Simulation summary

r2SCAN+U gives Ba2MoO5 (Pnma, orthorhombic) a net magnetic moment of 0.00 μB/atom.

r2SCAN gives CsAcS2 (P6_3/mmc, hexagonal) a net magnetic moment of 0.00 μB/atom.

r2SCAN predicts that TaW2C (P4/nmm, tetragonal) has a net magnetic moment of 0.00 μB/atom.

r2SCAN gives Sc4AlN3 (Cmcm) (remark: the magnetic order is undecided) a net magnetic moment of 0.05 μB/atom.

r2SCAN+U predicts that NiO2 (R-3m) has a net magnetic moment of 0.00 μB/atom.

r2SCAN gives HfZr2WC4 (P6_3/mmc, hexagonal) a net magnetic moment of 0.00 μB/atom.

r2SCAN gives Co3PtN (P63/mmc) a net magnetic moment of 1.23 μB/atom.

r2SCAN gives KPt4Cu (P-6m2) a net magnetic moment of 0.00 μB/atom.